- zinc-blende GaP in F-43m, Mn on Ga's site: DD-RSH-CAM (remark: may be too deep; less sure for a partly filled d or f shell; this method missed its lab check) (0/-) thermodynamic transition level above the valence band edge 0.38 eV, (0/-) thermodynamic transition level below the conduction band edge 1.94 eV; vs experiment: GaP (F-43m): defect level above the valence band = 400 meV (for Mn, acceptor, Mn3+ (d4))
- 4H-SiC, C-O pair (C_i–O_i), net spin 0 μB at charge 0 and 1 μB at charge -1, in a metastable form at charge 0: r2SCAN (remark: this method missed its lab check) (0/-) thermodynamic transition level above the valence band edge 1.48 eV, (0/-) thermodynamic transition level below the conduction band edge 1.13 eV
- rhombohedral LaAlO3, Cu on the Al site (Cu_Al), net spin 1 μB at charge -1 and 0 μB at charge -2: DD-r²SCAN (-/2-) thermodynamic transition level above the valence band edge 5.01 eV, (-/2-) thermodynamic transition level below the conduction band edge 1.23 eV
- Ga1 N1, Ca-vacancy pair (Ca_Ga–V_Ga), net spin 0 μB at charge 0 and 1 μB at charge -1: DD-r²SCAN (0/-) thermodynamic transition level above the valence band edge 1.86 eV, (0/-) thermodynamic transition level below the conduction band edge 1.83 eV
- rhombohedral Bi2Se3 in R-3m, rhombohedral, interstitial H (H_i): HSE06 + a hydrogenic model with r²SCAN's band mass (remark: a lower state may be missing; spin-orbit coupling matters here, and is left out; this method missed its lab check) (+/0) thermodynamic transition level above the valence band edge 0.84 eV, (+/0) thermodynamic transition level below the conduction band edge 0.00 eV
- CuAu-ordered GaAlAs2 in P-4m2, tetragonal, Re on the Ga site (Re_Ga), an ordered alloy: G0W0 from r²SCAN + r²SCAN relaxation energies (remark: spin-orbit coupling matters here, and is left out; less sure for a partly filled d or f shell; a charge may not be stable; not converged with the cell's size; not checked against measurements) (0/-) thermodynamic transition level above the valence band edge 1.87 eV
- tetragonal O4 Sn1 Zn2 in P4122, tetragonal, interstitial Pd (Pd_i): r²SCAN with HSE06 band edges (remark: a lower state may be missing; less sure for a partly filled d or f shell; the host's gap may be too narrow) (2+/+) thermodynamic transition level above the valence band edge 1.98 eV, (2+/+) thermodynamic transition level below the conduction band edge 1.29 eV, (+/0) thermodynamic transition level above the valence band edge 2.46 eV, (+/0) thermodynamic transition level below the conduction band edge 0.81 eV
- β-Ga2O3 in C2/m, Mg on Ga's site next to a vacancy of Ga, on the Ga site with 4 O neighbours at a mean 1.84 Å and the Ga site with 6 O neighbours at a mean 2.00 Å, net spin 2 μB at charge -2 and 1 μB at charge -3, in a metastable form at charge -2: HSE06 (remark: the pair isn't bound at some charges; an unsure charge correction; its two charges lie on unlike sites) (2-/3-) thermodynamic transition level above the valence band edge 1.88 eV, (2-/3-) thermodynamic transition level below the conduction band edge 2.33 eV
- one Co interstitial in carbon-doped oxide (SiCOH) with one in four bridges being CH2, mean over cells' lowest sites: r2SCAN (remark: not checked against measurements; the glass is a bond-switching model) (2+/+) thermodynamic transition level above the valence band edge 0.70 eV, (+/0) thermodynamic transition level above the valence band edge 2.86 eV, (0/-) thermodynamic transition level above the valence band edge 3.92 eV
- monoclinic As2 Se3 in C2/m, monoclinic, interstitial Ag (Ag_i): r²SCAN+rVV10 with HSE06 band edges (remark: a lower state may be missing; less sure for a partly filled d or f shell; a charge may not be stable; this method missed its lab check) (-/3-) thermodynamic transition level above the valence band edge 1.06 eV, (-/3-) thermodynamic transition level below the conduction band edge 0.00 eV
- rock salt PbSe, interstitial As (As_i): HSE06 (remark: a lower state may be missing; spin-orbit coupling matters here, and is left out; this method missed its lab check) (+/-) thermodynamic transition level above the valence band edge 0.41 eV, (+/-) thermodynamic transition level below the conduction band edge 0.31 eV
- Mg3CdTe4 in P-43m, Mn on Mg's site, an ordered alloy: r²SCAN+rVV10 with HSE06 band edges (remark: not converged with the cell's size; spin-orbit coupling matters here, and is left out; less sure for a partly filled d or f shell; a charge may not be stable; the host's gap may be too narrow; this method missed its lab check) (+/0) thermodynamic transition level above the valence band edge 0.07 eV, (+/0) thermodynamic transition level below the conduction band edge 2.69 eV
- triclinic Ge4 S1 Se3 in P-1, triclinic, interstitial Pt (Pt_i), an ordered alloy: DD-RSH-CAM (remark: a lower state may be missing; spin-orbit coupling matters here, and is left out; less sure for a partly filled d or f shell; a charge may not be stable; this method missed its lab check) (2+/0) thermodynamic transition level above the valence band edge 0.26 eV, (2+/0) thermodynamic transition level below the conduction band edge 1.15 eV
- cubic C in Fd-3m, cubic, W at a substitutional site (W_C), net spin 2 μB at charge 0 and 1 μB at charge -1: HISS (remark: this method missed its lab check) (0/-) thermodynamic transition level above the valence band edge 4.81 eV, (0/-) thermodynamic transition level below the conduction band edge 1.20 eV
- Mg1 O1, Na-Na pair (Na_Mg–Na_Mg), in its lowest form at each charge: DD-r²SCAN (remark: the pair may not be bound; not checked against measurements) (-/2-) thermodynamic transition level above the valence band edge 2.06 eV, pressure derivative of the (-1/-2) level position above the valence-band maximum 7 meV/GPa, pressure coefficient of the depth of the (-1/-2) charge transition level below the conduction band edge 58 meV/GPa
- excess Ir atom in non-crystalline La2O3, mean over cells' lowest sites: PBEsol on r²SCAN geometries (remark: not checked against measurements; a learned potential made the glass) (3+/2+) thermodynamic transition level above the valence band edge 1.03 eV, (2+/+) thermodynamic transition level above the valence band edge 1.63 eV
- rhombohedral Bi2Te3, Pt on the Bi site (Pt_Bi): r²SCAN+rVV10 with HSE06 band edges (remark: spin-orbit coupling matters here, and is left out; less sure for a partly filled d or f shell; a charge may not be stable; this method missed its lab check) (+/0) thermodynamic transition level above the valence band edge 0.62 eV, (+/0) thermodynamic transition level below the conduction band edge 0.22 eV, (0/-) thermodynamic transition level above the valence band edge 0.72 eV, (0/-) thermodynamic transition level below the conduction band edge 0.13 eV
- Si, Au-Te pair (Au_Si–Te_Si), in its lowest form at each charge: HSE06 (0/-) thermodynamic transition level above the valence band edge 0.93 eV, pressure derivative of the (0/-1) level position above the valence-band maximum -2 meV/GPa, pressure coefficient of the depth of the (0/-1) charge transition level below the conduction band edge -16 meV/GPa
- cubic La2O3 in Ia-3, interstitial P: G0W0 from r²SCAN + r²SCAN relaxation energies (remark: a lower state may be missing; r2SCAN misplaces the host's 4f levels; the host's gap may be too narrow; not converged with the cell's size; not checked against measurements) (-/3-) thermodynamic transition level above the valence band edge 3.84 eV
- rhombohedral BaTiO3 in R3m, rhombohedral, Sc on the Ti site (Sc_Ti): r²SCAN with HSE06 band edges + a polaron self-interaction correction (remark: less sure for a partly filled d or f shell; a charge may not be stable; the host's gap is unsure; this method missed its lab check) (+/0) thermodynamic transition level above the valence band edge 0.44 eV, (+/0) thermodynamic transition level below the conduction band edge 3.52 eV, (0/-) thermodynamic transition level above the valence band edge 0.46 eV, (0/-) thermodynamic transition level below the conduction band edge 3.50 eV
- monoclinic HfO2 in P21/c, monoclinic, Si-vacancy pair (Si_Hf–V_O), on the O site with 3 Hf neighbours at a mean 2.08 Å, net spin 0 μB at charge -2 and 1 μB at charge -3, in a metastable form at charge -3: HSE06 (remark: it has rearranged away from the named sites; one charge is never the lowest (negative U)) (2-/3-) thermodynamic transition level above the valence band edge 5.46 eV, (2-/3-) thermodynamic transition level below the conduction band edge 0.26 eV
- MgAl2O4 spinel in Fd-3m, cubic, P on the Mg site (P_Mg): G0W0 from r²SCAN + r²SCAN relaxation energies (remark: the host's gap may be too narrow; not converged with the cell's size; not checked against measurements) (0/-) thermodynamic transition level above the valence band edge 6.36 eV
- GeAsSe in Pnna, B on Se's site: r²SCAN+rVV10 with HSE06 band edges (remark: a charge may not be stable) (+/0) thermodynamic transition level above the valence band edge 1.02 eV, (+/0) thermodynamic transition level below the conduction band edge 1.24 eV
- interstitial Ti atom in amorphous hydrogenated silicon carbonitride, a-SiCN:H, containing 21 at.% H, mean over cells' lowest sites: DD-PBE0 on r²SCAN geometries (remark: not checked against measurements; the glass is a bond-switching model; the guest binds to a flaw of the glass in some cells) (4+/2+) thermodynamic transition level above the valence band edge 0.18 eV, (2+/+) thermodynamic transition level above the valence band edge 1.60 eV, (+/0) thermodynamic transition level above the valence band edge 1.68 eV
- orthorhombic Mg1 O2 Zn1 in Pmc21, orthorhombic, As on the Mg site (As_Mg), an ordered alloy: r²SCAN with HSE06 band edges (remark: an unsure finite-size correction; the host's gap may be too narrow) (3+/+) thermodynamic transition level above the valence band edge 1.80 eV, (3+/+) thermodynamic transition level below the conduction band edge 2.07 eV
- beta-Si3N4 in P63/m, Al on Si's site next to a vacancy of N, on the N site with 3 Si neighbours at a mean 1.74 Å, net spin 1 μB at charge -1 and 0 μB at charge -2: r2SCAN (remark: the pair isn't bound at some charges; this method missed its lab check) (-/2-) thermodynamic transition level above the valence band edge 3.36 eV, (-/2-) thermodynamic transition level below the conduction band edge 1.63 eV
- Co on Mo's site beside a vacancy of Te in free-standing monolayer 2H-MoTe2: r²SCAN+rVV10 (remark: such values missed their lab check) (2+/+) thermodynamic transition level above the valence band edge -0.47 eV, (2+/+) thermodynamic transition level below the conduction band edge 1.65 eV, ε(+2/+1) vs. vacuum -5.55 eV, (+/0) thermodynamic transition level above the valence band edge -0.06 eV, (+/0) thermodynamic transition level below the conduction band edge 1.23 eV, ε(+1/0) vs. vacuum -5.13 eV
- monoclinic ZrO2, interstitial N (N_i), net spin 0 μB at charge +1 and 1 μB at charge 0, in a metastable form at charge +1: r2SCAN (remark: one charge is never the lowest (negative U); this method missed its lab check) (+/0) thermodynamic transition level above the valence band edge 1.58 eV, (+/0) thermodynamic transition level below the conduction band edge 2.58 eV
- luzonite Ga3AlAs4, interstitial Fe (Fe_i), an ordered alloy: HSE06 (remark: a lower state may be missing; less sure for a partly filled d or f shell; a charge may not be stable; this method missed its lab check) (2+/+) thermodynamic transition level above the valence band edge 0.24 eV, (2+/+) thermodynamic transition level below the conduction band edge 1.44 eV
- α-Al2O3 in R-3c, Hf on Al's site next to a vacancy of Al, in its lowest form at each charge: r2SCAN (remark: not checked against measurements) (0/-) thermodynamic transition level above the valence band edge 0.84 eV, pressure derivative of the (0/-1) level position above the valence-band maximum 2 meV/GPa, pressure coefficient of the depth of the (0/-1) charge transition level below the conduction band edge 48 meV/GPa
- free-standing single layer of 1T-PtSe2 with one adsorbed tin atom: rev-vdW-DF2 (remark: such values missed their lab check) (0/-) thermodynamic transition level above the valence band edge 1.46 eV, (0/-) thermodynamic transition level below the conduction band edge -0.16 eV, ε(0/-1) vs. vacuum -4.40 eV
- Ge, P-vacancy complex (P_Ge–V_Ge), net spin 0 μB at charge -1 and 1 μB at charge -2: HISS (remark: the spin is unsure; this method missed its lab check) (-/2-) thermodynamic transition level above the valence band edge 0.56 eV, (-/2-) thermodynamic transition level below the conduction band edge 0.50 eV